Computed values

Compound, System, Theory, Remark, Ionization energy [eV]
GaTeSiAs, "2D sheet, two layers, turned 180°, Te over As", BEEF-vdW, doubtful, 5.60
InGaSe2, 2D sheet, r2SCAN+D3(BJ), doubtful, 6.06
Po2Bi2S, "2D sheet, two layers, parallel, Po over Po", HSE12, -, 5.19
Mg2Ga2S5, "2D sheet, two layers, parallel, S over S", r2SCAN+D3(BJ), -, 5.74
Sb2S2Te, sheet, LDA, -, 6.08
Ca2In2S5, "sheet, two layers, turned 180°, S over S", TASK, -, 6.02
gallium selenide (GaSe), 2D sheet, HSEsol, -, 6.33
VSe2H, "2D sheet, two layers, turned 180°, Se over Se", r²SCAN, -, 5.87
SnAt2, "sheet, two layers, parallel, At over Sn", LDA, -, 5.46
MgSnSi2O6, "2D sheet, two layers, parallel, Sn over Mg", rev-vdW-DF2, doubtful, 3.21
NbS2H, "2D sheet, two layers, turned 180°, S over Nb", rev-vdW-DF2, -, 6.44
WSTe, "2D sheet, two layers, parallel, S over Te", HSE06@PBE, doubtful, 3.31